Calculated properties

Task: estimate the TASK result for titanium substituting for indium near the interface of amorphous HfO2 on amorphous In2O3 (depth in a-In2O3 = 3.0 Å, relative to interface 1) (remark: one site in one model; shallow levels aren't counted).
Answer: equilibrium charge state for E_F = E_VBM of a-In2O3 3 e and q(E_F = E_CBM), a-In2O3 1 e